| formula | space group | system | functional | remark | result |
|---|---|---|---|---|---|
| tetragonal ordered Zn₀.₅Hg₀.₅S | P-4m2 | - | ωB97X | doubtful: it includes the strain energy of another functional's geometry | formation energy referenced to the F-43m phases of ZnS and HgS 18.14 meV/atom |
| orthorhombic Ta₂NbC₃ | Immm | - | DFT-PBEsol | - | ρ(300 K) 17 μΩ cm |
| orthorhombic NiCuAl | Cmcm | biaxially strained by -1.2% in the (010) plane | DFT-r2SCAN | without LO-TO splitting | maximum zone-center phonon frequency (no LO-TO splitting) 365 cm-1 |
| tetragonal Sc₂CrAuC | P4/mmm | P = 4 GPa | HSE12s | - | volume 16 Å³ per atom |